According to DFT-HSE06, RuCu5Al4 (space group P3m1) has a DOS near E$_{F}$ (about ±0.2 eV) of 0.296 states/eV per atom, a spin polarization near the Fermi level of -12.89 % and a largest atomic spin magnetic moment of 1.313 μB.